DFT results

crystal	symmetry	system	functional	remark	surface formation energy [J/m²]
tetragonal Hf₅NbFe₄ (101)	P4/mmm	9.2 Å slab	hybrid DFT (HSE06)	doubtful: it includes the strain energy of another functional's geometry	2.03